Compound; System; Method; Remark; Atoms-in-molecules (AIM) charge on the Te undergoing attack [e]; Leaving O Bader charge [e]; Partial charge (Bader) on the molecule's N [e]; QTAIM charge of the transferred H atom [e]
TeO2 glass; reaction Te-O + NH3 → Te-NH2 + H-O of one molecule with one Te-O bond, unreacted molecule beside one Te–O bond (1.95 Å, chosen for a low saddle-point energy), Te under attack 4-fold coordinated by O, leaving O 2-fold by Te at 134° to the bond; r2SCAN+rVV10; a learned potential made the glass; 2.35; -1.20; -1.26; 0.52